Computed values

crystal & symmetry & functional & remark & isotropic aggregate V$_{P}$ [km s⁻¹] & transverse sound velocity v$_{t}$ of the polycrystalline aggregate [km s⁻¹] & Debye temperature Θ$_{D}$ from the average sound velocity [K] \\
\hline
Mo3Ni & Pm-3n & EAM (force field) & - & 5.862 & 3.159 & 423.3 \\
NaLi5H4At2 & C222 & PBEsol & - & 3.292 & 1.889 & 250.7 \\
NaAu3ZrSe4 & P-43m & WC & - & 2.836 & 1.185 & 133.2 \\
Lu$_{2}$NiZn & Fm$\bar{3}$m, No. 225 & PET-OMat-S (machine-learned potential) & - & 3.489 & 1.740 & 216.6 \\
Cu3In2GaTe6 & Cm & PBEsol & - & 3.530 & 1.750 & 191.3 \\
Ca$_{2}$PtAu & Fm$\bar{3}$m, No. 225 & PET-OMAD-S (machine-learned potential) & - & 3.300 & 1.696 & 203.6 \\
Nb8Cu2AlIn & P422 & PBEsol & - & 5.780 & 3.066 & 397.7 \\
SrAl$_{2}$Te$_{2}$Se$_{2}$ & Pnc2, No. 30 & PBEsol & - & 3.413 & 1.974 & 212.4 \\
Ta$_{2}$CoRu$_{5}$ & I4/mmm, No. 139 & PBEsol & - & 5.904 & 3.156 & 436.3 \\
V$_{3}$Ru & Pm$\bar{3}$n, No. 223 & PET-OMAD-S (machine-learned potential) & - & 6.524 & 3.332 & 471.7 \\
MgAgSn & F$\bar{4}$3m, No. 216 & PET-OMat-S (machine-learned potential) & - & 3.540 & 1.630 & 190.9 \\
Hg6SeSTe4 & C2 & PBEsol & - & 2.182 & 1.210 & 131.7 \\
Au$_{4}$Ca$_{4}$Bi$_{3}$Sb & P$\bar{4}$3m, No. 215 & PBEsol & - & 3.338 & 1.800 & 201.1 \\
A15 V$_{3}$Pd & - & PET-OMAD-S (machine-learned potential) & - & 6.370 & 3.330 & 467.2 \\
MoPtNi$_{2}$ & I4/mmm, No. 139 & PBEsol & - & 5.552 & 2.815 & 402.6 \\
Ti$_{3}$W$_{5}$ & Im$\bar{3}$m, No. 229 & PET-MAD-S 1.6 (machine-learned potential) & - & 4.568 & 2.092 & 278.7 \\
Sr3CaSe4 & Pm-3m & PBEsol & - & 4.418 & 2.602 & 280.4 \\
InAl$_{4}$Sb$_{2}$P$_{3}$ & Cm, No. 8 & HSE06 & - & 5.716 & 3.245 & 369.1 \\
LiAgIn$_{2}$Se$_{3}$S & P1, No. 1 & PBEsol & - & 3.523 & 1.696 & 192.6 \\
ordered Zr$_{2.5}$Ti$_{0.5}$Sn & I4/mmm, No. 139 & PBEsol & - & 4.535 & 2.067 & 252.1 \\
InGa$_{3}$As$_{2}$SbP & Pm, No. 6 & SG4 & - & 4.509 & 2.515 & 286.2 \\
AlLaAgIn & F-43m & PBEsol & - & 3.254 & 0.828 & 99.27 \\
Zr$_{2}$Ni$_{2}$Si & Immm, No. 71 & PBEsol & - & 5.830 & 2.777 & 375.9 \\
Mn$_{6}$SSe$_{2}$Te$_{3}$ & Pm, No. 6 & PBEsol & not the ground state & 3.171 & 1.528 & 171.8 \\